formula  symmetry  case  functional  remark  result
TaNbN  Cm  C_N center (site 2 of 2), C doping level: 11.1%  LDA  doubtful: the average over energy may be far from the value at the Fermi level itself, and can even change the other way  density of states within about 0.4 eV of the Fermi energy 0.371 states/eV per atom
ordered GaP0.25Sb0.75  Amm2  neutral P_i center, simulation box of 32 atoms  PBEsol  -  maximum host-atom displacement 1.328 Å
NiCuAl2  P4/mmm  Au_Cu center, Au doping level: 25%  PBEsol  -  lattice parameter along the a axis 2.903 Å; unit-cell edge length c 6.008 Å; average bond length at the dopant site (8 nearest neighbors) 2.648 Å; lattice volume change on a per-atom basis 3.152 %
GaAlAsSb  R3m  neutral Ga vacancy, under +0.8% of biaxial strain in the (0001) plane (on the ordered crystal's own axes), 28-atom cell, from the pure elements  r2SCAN  doubtful  defect formation enthalpy ΔH_f 2.76 eV
B20 NiSi  -  Au_Ni center, Au doping level: 25%  PBEsol  -  lattice parameter along the a axis 4.666 Å; average bond length at the dopant site (7 nearest neighbors) 2.551 Å; lattice volume change on a per-atom basis 13.77 %
Mg2Hg2ZnTe5(0 1 0) slab  Cm  t_film = 6.8 Å  PBEsol  -  E_vac − E_VBM 5.26 eV
alpha-PtO2  P-3m1  2D sheet, 4-layer slab  r2SCAN+D3(BJ)  -  cleavage energy 0.50 J m⁻²
ordered PtS0.5Se1.5  P3m1  neutral V_S center, simulation box of 24 atoms  PBE+D3(BJ)  -  density of states within about 0.4 eV of the Fermi energy 0.309 states/eV per atom
ordered NiGe0.5Si0.5  Pmc2_1  -  PBE  -  density of states within about 0.2 eV of the Fermi energy 0.280 states/eV per atom
HfZr2GeSi2N8  Pm  -  PBE  -  mean nearest-neighbour (NN) distance of germanium for a coordination number of 4 1.878 Å; mean nearest-neighbour (NN) distance of zirconium for a coordination number of 4 2.070 Å
MnFe3  C2/m  -  PET-OMat-S (machine-learned potential)  -  modulus of rigidity (Hill average) 90.76 GPa; polycrystalline Young's modulus (Hill) 205.8 GPa; Poisson's ratio (Hill) 0.134; longitudinal wave speed c_L in a polycrystal 4.916 km/s; S-wave velocity of the polycrystalline material 3.196 km/s; elastic-constant Debye temperature T_D 478.1 K
ordered Mg0.5Cd0.5Se(11-20) slab  P3m1  t_film = 8.6 Å  PET-OMat-S+D3(BJ) (machine-learned potential)  -  surface formation energy 0.49 J m⁻²
ZnSnBi2  R3m  neutral V_Sn center, simulation box of 28 atoms  PBE  -  density of states within about 0.4 eV of the Fermi energy 0.375 states/eV per atom
TaFe3  Fm-3m  -  PET-OMat-S (machine-learned potential)  -  S-wave velocity of the polycrystalline material 2.494 km/s; elastic-constant Debye temperature T_D 354.6 K
Cu3Sn(0001) slab  P6_3/mmc  t_film = 4.2 Å  BLYP  -  density of states within about 0.2 eV of the Fermi energy 0.467 states/eV per atom
ZrNBr  Pmmn  2D sheet, 2-layer slab  r2SCAN+D3(BJ)  -  E_vac − E_CBM 4.46 eV